First-principles data

## MnTl₂SiS₄ (I4̄2m, no. 121)
PBEsol results
net spin moment: 0.00 μ_B/atom

## ordered Co₂VSi₁.₅Ge₀.₅ (Amm2, no. 38)
r²SCAN+rVV10 results
net spin moment: 0.51 μ_B/atom

## SnMnSe₄ (P2/m, no. 10), spins parallel
rVV10 results
net spin moment: 0.48 μ_B/atom

## TiIn₂KCl₆ (R3, no. 146), -3% uniaxial strain along [1-100], other dimensions held
r²SCAN results
net spin moment: 0.10 μ_B/atom

## C₁₀H₂₄N₂NiO₆ (C2, no. 5), at 4 GPa
r²SCAN+rVV10 results
net spin moment: 0.05 μ_B/atom

## ordered FeCo₂Si₀.₂₅Ge₀.₇₅ (Pm3̄m, no. 221)
MS1 results
net spin moment: 1.50 μ_B/atom

## Rh₃Mn₂As (P3̄m1, no. 164)
PBEsol results
net spin moment: 1.58 μ_B/atom

## CrNbHfN₃ (C2, no. 5)
MS-PBEl results
net spin moment: 0.40 μ_B/atom

## cobalt chloride (P3̄m1, no. 164)
rev-vdW-DF2 results
net spin moment: 1.00 μ_B/atom

## AuPt₄Mn₅ (P4/mmm, no. 123), spins alternating (100) planes
PBEsol results
net spin moment: 0.00 μ_B/atom

## NiSr₃O₄ (Pm3̄m, no. 221)
r²SCAN+rVV10 results
remark: not the ground state
net spin moment: 0.25 μ_B/atom

## V8Ru3Pd (P4/mmm)
PBEsol results
net spin moment: 0.05 μ_B/atom

## AlCoRuV (P4mm, no. 99), on the lattice of VRuCoGa
LDA results
net spin moment: 0.00 μ_B/atom

## LaMnAl6 (P4/mmm), spins ferromagnetic
MS-B86bl results
net spin moment: 0.36 μ_B/atom

## Pb2MnO3 (P-3m1), on the lattice of Ba2MnO3
PBEsol results
net spin moment: 0.83 μ_B/atom

## NiFeLa₂O₆ (R3̄, no. 148)
PBEsol results
net spin moment: 0.40 μ_B/atom

## SbNiF₆ (R3̄, no. 148), at 6 GPa
BLYP+SOC results
net spin moment: 0.15 μ_B/atom

## alpha-oxygen (C2/m, no. 12)
mTASK results
net spin moment: 1.00 μ_B/atom

## CuNa₂F₄ (P2₁/c, no. 14), +1.2% biaxial strain in the (010) plane
vdW-DF results
net spin moment: 0.14 μ_B/atom

## CrVZr₄N₆ (C2/m, no. 12)
PBEsol results
net spin moment: 0.06 μ_B/atom

## Fe₄PbAs₁₀O₂₂ (P1̄, no. 2), +0.5% biaxial strain in the (001) plane
rVV10 results
remark: not the ground state
net spin moment: 0.54 μ_B/atom

## B2 iron monoaluminide, +0.8% biaxial strain in the (111) plane
r²SCAN results
remark: doubtful: the cell's symmetry or starting geometry may have kept it from a lower structure
net spin moment: 1.05 μ_B/atom

## CaV2O5 (Pmmn)
r²SCAN results
remark: not the ground state
net spin moment: 0.25 μ_B/atom

## Sn₆Mn₅ (Immm, no. 71)
PBEsol results
remark: not the ground state
net spin moment: 1.25 μ_B/atom

## PtMnSi₂ (P2₁, no. 4), spins ferromagnetic
vdW-DF-cx results
net spin moment: 0.26 μ_B/atom

## L12 Ga₃Np
optPBE-vdW results
net spin moment: 0.00 μ_B/atom

## Mg₅Ti₄Sc (P4/mmm, no. 123)
MS0 results
net spin moment: 0.49 μ_B/atom

## Fe2CoPt8 (C2/m)
BEEF-vdW results
net spin moment: 0.94 μ_B/atom

## TaMnCoRh (I-4m2)
PBEsol results
net spin moment: 0.00 μ_B/atom

## Co₅Cu (Cmmm, no. 65)
LDA results
net spin moment: 1.30 μ_B/atom

## MnPtIr₂ (Pmmm, no. 47)
r²SCAN results
net spin moment: 0.00 μ_B/atom

## Ni₃ZnLa₄O₁₀ (P1̄, no. 2)
HSE06 results
net spin moment: 0.22 μ_B/atom